[HSE06] Ru2PtAl3 [P4/mmm], under 10 GPa: electronic density of states near the Fermi level (within about 0.2 eV) = 0.193 states/eV per atom
[r2SCAN] half-Heusler ErNiBi [F-43m]: electronic density of states near the Fermi level (within about 0.2 eV) = 2.241 states/eV per atom, Fermi velocity averaged over the Fermi surface = 0.225 10⁵ m/s, spin polarization around the Fermi energy = -98.29 %, polycrystalline shear modulus in the Voigt-Reuss-Hill approximation = 54.07 GPa, Young's modulus (Voigt–Reuss–Hill average) = 134.1 GPa, elastic stiffness constant C11 = 177.9 GPa